First-principles data

Crystal & Space group & Case & Method & Result \\
\hline
monoclinic KCrC4H4O10 & C2/m, No. 12 & neutral Cr self-interstitial, 40 atoms/cell & PBEsol+DMFT & long-time d-shell moment in the paramagnet (maximum over sites) 3.563 μB; largest instantaneous d-electron local moment 3.686 μB \\
VMo3 & Fm-3m & - & PBEsol+DMFT & long-time d-shell moment in the paramagnet (maximum over sites) 0.069 μB; largest instantaneous d-electron local moment 1.827 μB \\
rhombohedral TaNiSi & R-3m, No. 166 & - & PBEsol+DMFT & long-time d-shell moment in the paramagnet (maximum over sites) 0.012 μB; largest instantaneous d-electron local moment 1.024 μB; m*/m_band 1.043 \\
C15 TaV2 & Fd-3m & - & PBEsol+DMFT & long-time d-shell moment in the paramagnet (maximum over sites) 0.237 μB; largest instantaneous d-electron local moment 1.869 μB \\
cubic Cs2TlRuF6 & Fm-3m, No. 225 & (110) face, film 9.8 angstroms in thickness & PBEsol+DMFT & long-time d-shell moment in the paramagnet (maximum over sites) 0.971 μB; largest instantaneous d-electron local moment 1.249 μB; m*/m_band 1.000 \\
tetragonal MnGaGe & P4/nmm, No. 129 & - & PBEsol+DMFT & long-time d-shell moment in the paramagnet (maximum over sites) 1.809 μB; largest instantaneous d-electron local moment 2.518 μB \\
TaRuSi & P21/m & (010) surface, 5.6 Å film & PBEsol+DMFT & long-time d-shell moment in the paramagnet (maximum over sites) 0.169 μB; largest instantaneous d-electron local moment 1.506 μB; m*/m_band 1.082 \\
rhombohedral IrAlF6 & R-3, No. 148 & Mn replacing Ir, 1/4 substitution & PBEsol+DMFT & long-time d-shell moment in the paramagnet (maximum over sites) 4.850 μB; largest instantaneous d-electron local moment 4.864 μB \\